Simulation summary

Sb2SSeTe, 2D form; LDA; calculated bandgap 0.9 eV
WMoN2 (Pmc21); rSCAN; calculated bandgap 0.0 eV
Zn2SbBr (P3m1, #156), uniaxial strain ε = +3% along [1-100]; r²SCAN+D4; calculated bandgap 0.0 eV
CdSnO2 (P4mm, #99), lattice fixed to that of SnZnO2; LDA+U; calculated bandgap 0.3 eV